First-principles data

Calculations on Nb on Hf's site next to interstitial N in monoclinic HfO2 (space group P21/c) (charge -1, spin 1/2, about C1 symmetry, nucleus: Hf with 7 O at 2.02 to 2.28 Å, 3.28 Å from the atom with the most spin) with PBEsol on HSE06 geometries (remark: hardly checked against measurements for such a metal; this charge is never the stable one; the isotropic part lacks core polarization) yield a Hf-177 isotropic HFCC of 6.61 MHz and a dipolar ¹⁷⁷Hf hyperfine coupling constant T (A∥ = a<sub>iso</sub> + 2T) of 0.25 MHz.